{"formula": "a-Si3N4 with 4.3 NH2/nm² and 4.3 NH/nm²", "case": "reaction [C2H3O2]* + Hf(MeCp)2Me(OMe) → Me* + [C2H3O2]Hf(MeCp)2(OMe) (Hf(MeCp)2Me(OMe) = methoxo(methyl)bis(methylcyclopentadienyl)hafnium) at a full inhibitor layer of acetic acid (bound by AcOH + NH2* → C2H3O2* + NH3; 4.3 per nm²), simulation cell cross-section 1.16 nm²", "xc": "r²SCAN+rVV10", "remark": "an unconfirmed saddle; one patch of a glass that a learned potential made; the slab has a lower form", "reacting Hf-O distance at the transition state [Å]": 2.82, "reacting C-Si distance at the transition state [Å]": 1.92, "reacting Hf-C distance at the transition state [Å]": 2.74, "reacting O-Si distance at the transition state [Å]": 2.42}
{"formula": "amorphous SiO2 with 4.1 OH per nm²", "case": "reaction [C11H19O2]* + Hf(NMe2)4 → NMe2* + [C11H19O2]Hf(NMe2)3 (Hf(NMe2)4 = tetrakis(dimethylamido)hafnium) at a full inhibitor layer of 2,2,6,6-tetramethyl-3,5-heptanedione (enol) (bound by Hthd + OH* → C11H19O2* + H2O; 1.4 per nm²), 1.45 nm² cell", "xc": "r²SCAN+rVV10", "remark": "one patch of a glass that a learned potential made; the reference layer relaxed to a lower form; the slab has a lower form", "reacting Hf-O distance at the transition state [Å]": 3.59, "reacting N-Si distance at the transition state [Å]": 2.69, "reacting Hf-N distance at the transition state [Å]": 2.29, "reacting O-Si distance at the transition state [Å]": 1.66}
{"formula": "bare tungsten(110)", "case": "reaction [C2H5O]* + HfCp2Me2 → Me* + [C2H5O]Hf(C5H5)2Me (HfCp2Me2 = bis(cyclopentadienyl)dimethylhafnium) at a full inhibitor layer of ethanol (bound by EtOH → C2H5O* + ½ H2; 6.7 per nm²), less one molecule per cell,, simulation cell cross-section 1.48 nm²", "xc": "r²SCAN+rVV10", "remark": "an inhibitor lifts off the surface, over an unknown barrier; includes a rearrangement of the surface; the reference layer relaxed to a lower form", "reacting Hf-O distance at the transition state [Å]": 2.08, "reacting Hf-C distance at the transition state [Å]": 2.75, "reacting C-W distance at the transition state [Å]": 3.17}
{"formula": "bare molybdenum(110)", "case": "reaction [C2H5O]* + Hf(NMe2)4 → NMe2* + [C2H5O]Hf(NMe2)3 (Hf(NMe2)4 = tetrakis(dimethylamido)hafnium) at a full inhibitor layer of ethanol (bound by EtOH → C2H5O* + ½ H2; 5.9 per nm²), simulation cell cross-section 1.54 nm²", "xc": "r²SCAN+rVV10", "remark": "an unconfirmed saddle", "reacting Hf-O distance at the transition state [Å]": 2.77, "reacting Hf-N distance at the transition state [Å]": 2.28, "reacting N-Mo distance at the transition state [Å]": 2.42}
{"formula": "bare ruthenium(0001)", "case": "reaction [C7H5O]* + HfCl4 → Cl* + [C7H5O]HfCl3* at a full inhibitor layer of benzaldehyde (bound by benzaldehyde → C7H5O* + ½ H2; 2.5 per nm²), simulation cell cross-section 1.57 nm²", "xc": "r²SCAN+rVV10", "remark": "an unconfirmed saddle", "reacting Hf-O distance at the transition state [Å]": 2.09, "reacting Hf-Cl distance at the transition state [Å]": 2.61, "reacting Cl-Ru distance at the transition state [Å]": 2.91}